First-principles data

1. Zr2CoNi in P21/m, (100) surface, 9.8 Å film: r²SCAN+rVV10 surface energy 1.83 J/m2
2. Co2La in Fd-3m, cubic, Rh_Co defect, 6.25% Rh substitution: OFR2 density of states within about 0.4 eV of the Fermi level 1.006 states/eV per atom, spin polarisation near the Fermi level -42.53 %, net spin moment of the cell 9.611 μB, largest spin moment on one atom 0.841 μB